Calculated properties

r2SCAN+rVV10 on rescaled r2SCAN geometries run on TaN (space group P-6m2), interstitial He, under 1 bar of He, if no compound forms (remark: not checked against measurements) finished: common logarithm of the equilibrium He-to-host atom ratio in solid solution at 100 °C = -77.4, common logarithm of the equilibrium He-to-host atom ratio in solid solution at 400 °C = -46.1, common logarithm of the equilibrium He-to-host atom ratio in solid solution at 800 °C = -31.5
PBEsol on rescaled r2SCAN geometries run on Ir (space group Fm-3m), He trapped at a vacancy, vacancies in equilibrium, under 1 bar of He, if no compound forms (remark: not checked against measurements) finished: common logarithm of the equilibrium He-to-host atom ratio in solid solution at 100 °C = -52.0, common logarithm of the equilibrium He-to-host atom ratio in solid solution at 400 °C = -31.6, common logarithm of the equilibrium He-to-host atom ratio in solid solution at 800 °C = -22.1